Simulation summary

Calculations on Sc$_3$TaOs$_2$Cu (space group No. 107) with DFT-r2SCAN yield a ρ of 10.06 g/cm^3, a cohesive energy of the solid of 6.14 eV atom⁻¹ and a DOS at E$_F$ of 0.41 per eV per atom.